## initially bare CoSi2(111), ending in a Si-Co-Si trilayer, after adsorbing 8.2 Cl per nm², reaction HCl(g) → Cl(surface) + 1/2 H2(g), 1.10 nm² cell
RPBE//r2SCAN+rVV10 results
remark: not checked against measurements
coverage-averaged reaction energy, 0 → this coverage: -0.79 eV

## adsorbate-free Cu (111) facet, N atom (bonded to 2 C and Hf; N-C 1.45 Å, N-Hf 2.04 Å) of intact adsorbed Hf(NEtMe)4, areal coverage of 0.67 per square nanometer
r2SCAN on r2SCAN+rVV10 geometries results
net Bader charge of the nitrogen atom in the ground state: -1.27 e
Bader charge of N with the core hole (hole charge included): -1.20 e
screening electrons gained by the adsorbate with the core hole (Bader count, which overstates charge transfer): 0.47

## Zn0.67Mg0.33O with 12.5% cation-site Al doping compensated by 6.25% cation-site vacancies in the layered-hexagonal (h-BN-type) phase, layers held planar, no applied stress, one SQS realization with cell contents Zn23Mg16Al6O48
PBEsol results
remark: not checked against measurements
ΔE relative to wurtzite: 6.9 meV per formula unit

## the reaction Zr(CH3CH(CH2)CH3)I3* → ZrI3* + CH3CH(CH2)CH3* on Al-terminated D023-ZrAl3(110)
optB88-vdW//rev-vdW-DF2 results
remark: the same calculation in rev-vdW-DF2 missed its lab check; close to its periodic image, so may depend on the cell's size
forward activation barrier from the adsorbed reactant: 0.55 eV

## diamond cubic silicon, platinum–boron defect pair (Pt_Si–B_Si), N↑ − N↓ equivalent to 1 μB at q = 0 and 0 μB at q = -1
r²SCAN results
remark: this method missed its lab check
transition level ε(0/−) measured from the VBM: 0.55 eV
transition level ε(0/−) measured down from the CBM: 0.22 eV

## β-Ga2O3 [C2/m], P on O's site, on the O site with 3 Ga neighbours at a mean 1.91 Å, net spin 1 μB at charge +2 and 0 μB at charge +1, in a metastable form at charge +1
HSE06 results
remark: one charge is never the lowest (negative U)
transition level ε(2+/+) measured from the VBM: 2.13 eV
transition level ε(2+/+) measured down from the CBM: 2.08 eV

## m-zirconium oxide, vacancy–niobium defect pair (v_O–Nb_Zr), charge +2, spin 1/2, on the O site with 3 Zr at a mean 2.09 Å, about C1 symmetry, nucleus: O with 1 Nb at 2.00 Å and 3 Zr at 2.19 to 2.32 Å, 2.0 Å from the atom with the most spin
HSE06 results
¹⁷O A-tensor eigenvalue of smallest magnitude: -0.20 MHz
intermediate-magnitude principal value of the ¹⁷O hyperfine tensor: -0.41 MHz
largest-magnitude principal value of the ¹⁷O hyperfine tensor: -14.6 MHz
A_iso^core(¹⁷O): 1.91 MHz

## bare β-Si3N4(0001), reaction AlMe3 → AlMe2* + Me* (dissociative adsorption), lateral cell size 1.50 nm²
RPBE//r2SCAN+rVV10 results
remark: not checked against measurements
reactant adsorption energy (negative if bound): -1.40 eV

## α-cristobalite SiO2(101) with a single-silanol density of 4.9 nm⁻², band of the O-H stretch of weakly hydrogen-bonded OH bonded to Si (the lower in wavenumber of 2 such; one mode per cell) at the reacting site after the step O-SiMe3* + AlMe3 → O-AlMe2* + SiMe4 (earlier: SiMe3(NMe2) binds at O-H and loses NMe2 as HNMe2), A_cell = 1.6 nm²
PBEsol results
remark: the product may have lower forms
average length of the stretching bonds: 0.980 angstrom

## am-HfO2 with a surface OH concentration of 6.7 per nm², C atom (in C9H21O3Ti; bonded to 3 H and C; one of 6 alike) of the adsorbed product of the step O-H* + Ti(OiPr)4 → O-Ti(OiPr)3* + iPrOH, areal coverage of 0.84 per square nanometer
r2SCAN+rVV10 results
remark: one small patch, and a learned potential made the glass; the product may have lower forms
C–H bond length: 1.09 angstrom
bond length d(C-C): 1.52 angstrom
height relative to the topmost heavy atom of the surface before adsorption: 3.3 angstrom

## hexagonal lanthanum(III) oxide [P-3m1, #164], oxygen-site nitrogen, charge -1, at a 4-fold site of O, C3v symmetry, local vibrational mode: the only one, 2-fold degenerate
RPBE at r2SCAN's lattice results
remark: its lab check passed, but had no case like this; may lie within the host's longitudinal optical band
harmonic frequency: 548 1/cm

## amorphous In-Ga-Zn-O (In:Ga:Zn = 1:1:2), O atom (bonded to 1 In, 1 Ga and 2 Zn at 1.87 to 2.31 Å), melt-quench model no. 8, without defects
r2SCAN with semicore states results
remark: such values missed their lab check; a learned potential made the glass
¹⁷O quadrupolar coupling constant C_Q: 3.53 MHz

## gas-phase reaction PtCl2(CO)2 + H2O2 → Pt(OOH)Cl(CO)2 + HCl
CCSD(T)//ωB97X-D3(BJ) results
remark: the same calculation in ωB97M-V missed its lab check on transition metals' reaction enthalpies
heat of reaction ΔH at 298 K: 55.6 kJ/mol

## amorphous InGaO_x (In/Ga = 1/5), O atom (neighbours Ga at 1.85 Å (which has 4 O), Ga at 1.97 Å (5 O), In at 2.07 Å (4 O)), melt-quench model no. 7, without defects
LAK ΔSCF on r2SCAN geometries results
remark: not checked against measurements; a learned potential made the glass
O 1s XPS binding energy shift vs. the mean over O atoms in the defect-free film: 0.24 eV

## scission of the Si–O bond of Si(C6H5)(OH)2-OSiH3, a cluster model of a low-κ film or a silane monolayer, by HF together with H3O⁺ in water, reactants plus 3 explicit H2O, preformed etchant complex conc. 1 M, associative mechanism, alt. to lowest path found
r2SCAN-D4/SMD//B3LYP-D4 results
remark: this method missed its lab check
Gibbs energy of activation at 25 °C taken as the largest increase from the reactants or any preceding minimum: 60.0 kJ/mol

## Te-substituted 2H-MoSe2 (P63/mmc, 2.08% of Se replaced, N_Te = 6.7×10²⁰ cm⁻³), layered bulk, neutral dopants in a periodic supercell, undoped r2SCAN+rVV10 lattice parameters, without SOC
TASK on r2SCAN+rVV10 geometries results
remark: not checked against measurements
conduction band velocity renormalization v/v_undoped at the nominal Fermi level for one electron per dopant (corrected for Brillouin-zone folding): 1.03
spectral weight of the unfolded conduction band at the level corresponding to one electron per dopant: 95 %
contribution of tellurium orbitals to the conduction band at the hypothetical Fermi surface for one electron per dopant: 0.9 %
projection of the pristine host conduction band onto the atom the dopant replaces, at the Fermi energy assuming one electron per dopant: 0.5 %